{"compound": "KO3Ta", "space_group": "No. 221", "method": "r2SCAN with independent particles and HSE06's gap, at 589 nm", "birefringence at 589 nm, if that lies below the direct gap": 0.000, "refractive index at 589 nm, if that lies below the direct gap": 2.18}
{"compound": "Ge3O12Sr3Y2 garnet", "method": "r2SCAN with independent particles and HSE06's gap, at 589 nm", "birefringence at 589 nm, if that lies below the direct gap": 0.000, "refractive index at 589 nm, if that lies below the direct gap": 1.80}
{"compound": "Rb2LiNbS4", "space_group": "Fddd", "method": "r2SCAN+rVV10 with independent particles and HSE06's gap, at 589 nm", "birefringence at 589 nm, if that lies below the direct gap": 0.095, "refractive index at 589 nm, if that lies below the direct gap": 2.17}
{"compound": "bixbyite O3Sc2", "method": "r2SCAN with independent particles and HSE06's gap, at 589 nm", "birefringence at 589 nm, if that lies below the direct gap": 0.000, "refractive index at 589 nm, if that lies below the direct gap": 2.01}
{"compound": "alpha-cristobalite GeO2", "method": "r2SCAN with independent particles and HSE06's gap, at 589 nm", "birefringence at 589 nm, if that lies below the direct gap": 0.032, "refractive index at 589 nm, if that lies below the direct gap": 1.66}